Calculated properties

With r²SCAN, we obtain for fcc Rh(100) with one adsorbed Si atom per cell (116 Å² surface cell) a d(Rh–Si), mean over bonds between added atoms and substrate of 2.45 Å.